Simulation summary

At the r2SCAN meta-GGA level, tetragonal Mg<sub>5</sub>In<sub>4</sub>Bi (P4/mmm, #123) shows a states at the Fermi level of 0.41 per eV per atom.
According to r2SCAN meta-GGA, rhombohedral Y<sub>2</sub>Mg<sub>15</sub>Zn<sub>2</sub> (R-3m, #166) has a formation energy of -0.01 eV per atom.